## ZrTi5C4 (space group P3m1)
AM05 results
remark: doubtful: it includes the strain energy of another functional's geometry
formation energy: -0.70 eV per atom

## Mg2PN3 (space group Cmc21), +0.75% uniaxial strain along [001]
HSE06 hybrid DFT results
onset of strong absorption (10 per μm): 6.440 eV
reflectance at 589 nm: 10.22 %
refractive index at 589 nm: 1.940
extinction coefficient at 589 nm: 0.000
refractive index at 193 nm: 2.515
extinction coefficient at 193 nm: 0.144

## tetragonal TiNi4Al5 (space group P4/mmm), ε_biax = +2% in the (001) plane, all other strains zero
HSE06 hybrid DFT results
calculated band gap: 0.00 eV

## tetragonal LiTaF6 (space group P4_2/mcm)
r²SCAN0+SOC results
calculated smallest direct gap: 9.265 eV

## cubic Fe6PtPd (space group Fm-3m), ε_[001] = +1.5%, uniaxial
WC results
net magnetic moment: 2.08 μB per atom

## monoclinic C4H10N2S4 (space group P2_1/c)
r²SCAN+D3(BJ) results
remark: doubtful
hole mass (harmonic mean over directions): 1.322 m_e

## U3RuRh2Sn3 (space group P-6), +1.5% biaxial strain in the (0001) plane, other dimensions held
BEEF-vdW results
net magnetic moment: 0.69 μB per atom

## tetragonal Eu4Sb2O (space group I4/mmm), (001)-plane biaxial strain: +1.6%
HSE06 hybrid DFT results
calculated band gap: 0.00 eV